First-principles data

Within PBEsol on r2SCAN+rVV10 geometries, an unsupported (10-10) slab of corundum-type α-Ga2O3 (space group R-3c) containing 10 cation layers (indexed on a 5.0 × 5.0 × 13.4 Å cell, with 7 H2O taken up on each face per 67 Å² cell) (remark: not checked against measurements) is found to have a ΔE vs. bulk β (C2/m) and free H2O, 0 K of -97.8 meV per cation and an energy of the parent polymorph referenced to bulk β (C2/m) of 24.7 meV per cation.